Computed values

* trigonal mercury zinc selenide (HgZnSe2) (space group P3m1), uniaxial strain ε = +2.4% along [1-100]: PW91 theoretical band gap E_g 0.00 eV
* monoclinic intermetallic NiCu3 (space group C2/m), (001) plane strained biaxially by +1.5%: DFT-PBEsol longest Cu–X distance (X = first-shell neighbor) 2.549 angstrom, strain perpendicular to the (001) plane -1.823 %